First-principles data

GGA-PBEsol run on YScAl2 (Fm-3m) finished: square-wire resistivity ρ (w = 8 nm, T = 300 K) = 57.4 μΩ cm
GGA-PBEsol run on LiNiAl2 (Fm-3m) finished: square-wire resistivity ρ (w = 8 nm, T = 300 K) = 14.1 μΩ cm
GGA-PBEsol run on HfAs (P63/mmc) finished: square-wire resistivity ρ (w = 8 nm, T = 300 K) = 34.9 μΩ cm
GGA-PBEsol run on Li2MgGa (F-43m) finished: square-wire resistivity ρ (w = 8 nm, T = 300 K) = 23.0 μΩ cm, phonon-limited resistivity–density product at 300 K = 24.1 μΩ cm g/cm³
GGA-PBEsol run on Sr3Ga2Si2 (Immm) finished: square-wire resistivity ρ (w = 8 nm, T = 300 K) = 41.6 μΩ cm
GGA-PBEsol run on B1 HfN finished: square-wire resistivity ρ (w = 8 nm, T = 300 K) = 16.9 μΩ cm
GGA-PBEsol run on Th2Sb2AsSe (P4mm) finished: square-wire resistivity ρ (w = 8 nm, T = 300 K) = 25.5 μΩ cm
GGA-PBEsol run on Ti2GaC MAX phase (P63/mmc) finished: square-wire resistivity ρ (w = 8 nm, T = 300 K) = 18.3 μΩ cm